DFT results

At the BEEF-vdW level, the (110) surface of TiTaMo3 (Fmm2) (10.4 Å film) shows a work function of 4.05 eV.
According to r2SCAN+rVV10, a neutral sulfur monovacancy (V(S)) in LuSBr (Pmmn) (24-atom cell, from the pure elements) has a formation energy of 5.28 eV.
At the HSE12s level, Y2Pt3CuGa4 (P-4m2) shows a density of states within about 0.4 eV of the Fermi level of 0.442 states/eV per atom.
At the PBEsol level, W3Sn (Pm-3n) shows a volume of 16.5 Å³/atom.